First-principles data

Task: estimate the DFT (PBE) result for a (100) slab of orthorhombic ordered Zr0.25Ti0.75O2 [#65] (9.9 Å slab).
Answer: ionisation energy 7.3 eV

Q: What does AM05 give for B substituting for Ga in InGaN2 [P3m1] (1 in 9) (remark: doubtful: it includes the strain energy of another functional's geometry)?
A: The substitution energy E_sub is 1.0 eV.

Q: What does DFT (PBE) give for a (10-10) slab of trigonal Ir3CuCo2Al6 [#164] (7.3 Å slab)?
A: The surface formation energy is 2.0 J/m^2.

Task: estimate the DFT (PBEsol) result for a freestanding sheet of ordered AlTe0.5Se0.5 (remark: doubtful).
Answer: E_vac − E_CBM 3.7 eV

Q: What does DFT (PBEsol) give for Nb substituting for Ti in HfTiC2 [C2/m] (12.5% Nb)?
A: The lattice constant a is 10.48 angstrom, the cell parameter along the b axis is 3.166 angstrom, the length of lattice vector c is 5.471 angstrom, the avg. dopant–NN distance (6 neighbors) is 2.226 angstrom and the ΔV/V (per-atom volumes) is 0.509 %.

Q: What does DFT (PBE) give for a neutral vacancy on the P sublattice (site 1 of 4) in monoclinic ordered InP0.8Sb0.2 [#8] (30-site supercell, all Δμ = 0 relative to the elemental phases)?
A: The ΔEf is 2.3 eV.

Task: estimate the MS2 result for C on the Ge site in wurtzite Si0.5Ge0.5 (1 of 24 replaced) (remark: doubtful: it includes the strain energy of another functional's geometry).
Answer: substitution energy E_sub 1.4 eV

Task: estimate the PBE+D3 result for a freestanding sheet of trigonal GeSSe [#156] (1L) (remark: doubtful).
Answer: ionisation energy 5.9 eV

Q: What does r2SCAN meta-GGA give for Ti on the Sb site in a sheet of Bi4Sb2Te9 (1 of 4 replaced)?
A: The net spin magnetisation per cell is 1 Bohr magnetons and the max. atomic spin moment ms is 0.845 Bohr magnetons.

Q: What does DFT (PBE) give for a (11-20) slab of trigonal InAl2Sb3 [#156] (4.5 Å slab)?
A: The ionisation energy is 5.0 eV.

Q: What does r2SCAN meta-GGA give for neutral N on the C site (site 2 of 2) in orthorhombic Nb2CN [#74] (32-atom supercell)?
A: The density of states N(E) averaged over approximately EF ± 0.4 eV is 0.350 states/eV per atom.

Q: What does DFT (PBEsol) give for N on the O site (site 2 of 7) in orthorhombic lanthanum dititanate [#36] (x_N = 7.14%)?
A: The lattice constant a is 3.929 angstrom, the cell parameter along the b axis is 25.48 angstrom, the length of lattice vector c is 5.499 angstrom, the average nearest-neighbor distance at the doped site is 1.917 angstrom and the ΔV/V (per-atom volumes) is 0.618 %.

Q: What does MACE-MPA-0 (machine-learned potential) give for monoclinic ZrTi5N6 [#12]?
A: The bulk modulus is 250 GPa.

Task: estimate the DFT (PBE) result for cubic ordered Si0.375Ge0.625 [#215].
Answer: computed band gap 0.3 eV

Task: estimate the r2SCAN meta-GGA result for a (11-20) slab of rhombohedral ordered PbS0.5Se0.5 [#166] (4.2 Å slab) (remark: doubtful: it includes the strain energy of another functional's geometry).
Answer: surface formation energy 0.2 J/m^2

Task: estimate the DFT (PBEsol) result for a (001) slab of fcc aluminum (22.1 Å slab).
Answer: density of states N(E) averaged over approximately EF ± 0.2 eV 0.392 states/eV per atom

Task: estimate the DFT (PBEsol) result for rhombohedral potassium metaantimonate [#148].
Answer: formation energy per atom -1.7 eV per atom

Q: What does PBEsol+D3(BJ) give for the (10-10) surface of MgZnSe2 [R-3m] (5.5 Å film)?
A: The ionisation energy is 5.2 eV.

Q: What does DFT (PBEsol) give for a (001)-oriented slab of potassium chloride (approximately 12 Å thick, with Au on the outermost K sites)?
A: The ionisation energy is 6.7 eV.

Q: What does DFT (PBE) give for M-type lutetium tantalate?
A: The lattice constant a is 6.939 angstrom, the cell parameter along the b axis is 10.88 angstrom and the length of lattice vector c is 5.050 angstrom.

Task: estimate the PBE+D3(BJ) result for a freestanding sheet of monoclinic ZrSnS2Se2 [#6] (1L).
Answer: cleavage energy 0.4 J/m^2

Task: estimate the DFT (PBE) result for rhombohedral Na2TaNbO6 [#146].
Answer: me* 0.73 m_0

Task: estimate the DFT (PBE) result for the (11-20) surface of CdZnTe2 [R3m] (4.5 Å film).
Answer: surface formation energy 0.2 J/m^2

Q: What does PET-OMat-S (machine-learned potential) give for neutral Ga on the Li site in rhombohedral lithium gallium selenide [#160] (28-site supercell, all Δμ = 0 relative to the elemental phases)?
A: The ΔEf is 1.5 eV.